First-principles data

formula; space group; method; formation energy per atom [eV atom⁻¹]
Ti2PtPdGa2; P-6m2; SevenNet-l3i5 (machine-learned potential); -0.74